First-principles data

TASK gives ScAlO3 perovskite (Pnma) a calculated TASK lowest direct band gap minus fundamental band gap of 0.17 eV. r2SCAN+rVV10 predicts that CsBa₂₀O₂₀ (Fmmm) has a magnetization M of 0.0 Bohr magnetons per atom. DFT-r2SCAN predicts that the (101) LaNiIr surface (Imma) (NM calculation) has a work function Φ of 2.8 eV. r2SCAN+rVV10 predicts that half-Heusler ScPtSb has a formation energy of -1.3 eV atom⁻¹. DFT-r2SCAN gives the (131) ScNiB₂ surface (Cmcm) (NM calculation) a surface energy per unit area of 2.2 J m-2. DFT-r2SCAN predicts that the (121) AgScSnSe₄ surface (Imma) has a surface energy per unit area of 0.4 J m-2. DFT-r2SCAN gives TiTaAuN (P63mc) an average volume per atom of 14 A^3/atom. r2SCAN+rVV10 predicts that CaY₁₄HfON₁₅ (Imm2) has a density of 6.14 g/cm^3, a ΔE vs. competing phases of 12 meV/atom, an E_coh of 6.63 eV atom⁻¹ and a total DOS at the Fermi energy of 0.08 per eV per atom. DFT-r2SCAN gives the (211) Zr₂WRu₅B₂ surface (P4/mbm) a surface energy per unit area of 3.0 J m-2. DFT-r2SCAN predicts that Bi₂Mg₄O₉ (P3̄c1) has an average volume per atom of 11 A^3/atom. the study of a defect (r2SCAN+rVV10, against HSE06's band edges) gives interstitial hydrogen (Hᵢ) in NiAs-type MgTe a defect formation energy for a midgap Fermi level, minimized over the allowed atomic chemical potentials of 1.92 eV. DFT-r2SCAN predicts that B₉C₂N₉ (Pm) has a calculated energy gap of 3.5 eV. DFT-r2SCAN predicts that K₇Cu₆Au₂₂ (C2/m) has a bulk modulus of 57 GPa. DFT-HSE06 gives Zr2CuAu3In2 (P-4m2) a calculated energy gap of 0.0 eV. HSE06 with spin-orbit coupling where it matters, at 300 K gives BeSi₄O₉ (C2) (carriers: electrons) a m*_DOS,e (HSE06) of 0.50 mₑ. DFT-r2SCAN gives Na₂Sr(O₂)₂ (I4̄2d) a density of 3.12 g/cm^3, a ΔE vs. competing phases of 46 meV/atom and an E_coh of 3.72 eV atom⁻¹.